{"formula": "SnBePAs", "sg": "#9", "case": "neutral vacancy on the P sublattice (VP), 32-atom cell, from the pure elements", "xc": "PET-OMAD-S (machine-learned potential)", "E_form [eV]": 1.97}
{"formula": "cinnabar-type HgSe", "sg": "P3221", "case": "Bi substituting for Se, 1 in 12", "xc": "vdW-DF", "remark": "doubtful: the moment doesn't fit the electron count, so bands are partly filled on this k-mesh", "total spin magnetic moment of the cell [μ_B]": 0.734, "maximum site-projected spin moment [μ_B]": 0.335}
{"formula": "GaS", "sg": "R-3m", "case": "V substituting for S, 7.14% V", "xc": "B1WC", "computed occupied-unoccupied gap [eV]": 0.970, "total spin magnetic moment of the cell [μ_B]": 1, "maximum site-projected spin moment [μ_B]": 1.896}
{"formula": "PdTiZr", "sg": "#107", "case": "substitutional Hf impurity at the Ti site (HfTi), 1 in 9", "xc": "GGA-PBEsol", "DOS near E_F (about ±0.4 eV) [states/eV per atom]": 0.799}